compound	symmetry	theory	sizes of the largest moments within atomic spheres (F) [μB]
potassium sodium zirconium fluoride KNa2ZrF8	P2/m, #10	HSE06	0.48